{"formula": "tetragonal Pd2Al intermetallic", "sg": "I4/mmm", "case": "(001) surface, 14.8 Å slab", "xc": "hybrid DFT (HSE06)", "remark": "doubtful", "density of states within about 0.2 eV of the Fermi level [states/eV per atom]": 0.359}
{"formula": "Y4Al2O", "case": "(100) film, about 11 Å thick (on the ordered crystal's own axes)", "xc": "DFT (PBEsol)", "density of states within about 0.2 eV of the Fermi level [states/eV per atom]": 0.828}
{"formula": "cubic ScAgZn2 intermetallic", "sg": "F-43m", "xc": "DFT (PBEsol)", "density of states within about 0.2 eV of the Fermi level [states/eV per atom]": 0.409, "mean Fermi velocity [10⁵ m/s]": 5.880, "shear modulus (Hill average) [GPa]": 28.78, "Young's modulus (Hill average) [GPa]": 78.65, "elastic constant C11 [GPa]": 113.4, "elastic constant C12 [GPa]": 90.37}
{"formula": "Cu2Al", "case": "(001) film, about 11 Å thick, with In for the outermost Al", "xc": "hybrid DFT (HSE06)", "density of states within about 0.2 eV of the Fermi level [states/eV per atom]": 0.281}
{"formula": "orthorhombic SrPd2Sb (strontium palladium antimonide)", "sg": "Pnma", "case": "(010) surface, 10.6 Å slab", "xc": "DFT (r2SCAN)", "density of states within about 0.2 eV of the Fermi level [states/eV per atom]": 0.334}
{"formula": "tetragonal CoPd4Al5 intermetallic", "sg": "P4/mmm", "case": "(110) surface, 8.5 Å slab", "xc": "BLYP", "density of states within about 0.2 eV of the Fermi level [states/eV per atom]": 0.397, "spin polarisation near the Fermi level [%]": -6.35, "largest spin moment on one atom [μB]": 0.311}
{"formula": "monoclinic Sr3Au2Sn2 intermetallic", "sg": "C2/m", "case": "(001) surface, 7.6 Å slab", "xc": "DFT (PBEsol)", "density of states within about 0.2 eV of the Fermi level [states/eV per atom]": 0.963}
{"formula": "HfTiN", "sg": "C2/m", "case": "(001) surface, 9.7 Å film", "xc": "DFT (r2SCAN)", "remark": "doubtful: the average over energy may be far from the value at the Fermi level itself, and can even change the other way", "density of states within about 0.2 eV of the Fermi level [states/eV per atom]": 0.827}
{"formula": "monoclinic Ga5Al7 intermetallic", "sg": "C2/m", "case": "(100) surface, 6.6 Å slab", "xc": "DFT (PBEsol)", "remark": "doubtful", "density of states within about 0.2 eV of the Fermi level [states/eV per atom]": 0.498}
{"formula": "Ta2RuPt", "sg": "C2/m", "case": "(001) surface, 4.8 Å film", "xc": "HISS+SOC", "remark": "doubtful", "density of states within about 0.2 eV of the Fermi level [states/eV per atom]": 0.719}
{"formula": "Zr2Rh2In", "sg": "P4/mbm", "case": "(100) surface, 3.7 Å film", "xc": "DFT (r2SCAN)", "density of states within about 0.2 eV of the Fermi level [states/eV per atom]": 0.902}
{"formula": "Mg3La3PdIn2 intermetallic", "case": "(10-10)-oriented film, ~13 Å thick, indexed on the ordered crystal's axes, outermost In replaced by Sn", "xc": "DFT (PBEsol)", "density of states within about 0.2 eV of the Fermi level [states/eV per atom]": 0.943}
{"formula": "hexagonal TiZnGa intermetallic", "sg": "P-6m2", "case": "(11-20) surface, 16.7 Å slab", "xc": "DFT (PBEsol)", "density of states within about 0.2 eV of the Fermi level [states/eV per atom]": 0.537}
{"formula": "TaGa2Al", "sg": "I4/mmm", "xc": "r²SCAN+SOC", "density of states within about 0.2 eV of the Fermi level [states/eV per atom]": 0.144}
{"formula": "trigonal Zn2Al7 intermetallic", "sg": "P-31m", "case": "(10-10) surface, 12.7 Å slab", "xc": "r²SCAN+D3(BJ)", "density of states within about 0.2 eV of the Fermi level [states/eV per atom]": 0.394}
{"formula": "monoclinic TiTa2Se4 (titanium tantalum selenide)", "sg": "C2/m", "case": "(010) surface, 8.5 Å slab", "xc": "DFT (r2SCAN)", "density of states within about 0.2 eV of the Fermi level [states/eV per atom]": 0.384, "spin polarisation near the Fermi level [%]": 52.50, "largest spin moment on one atom [μB]": 1.206}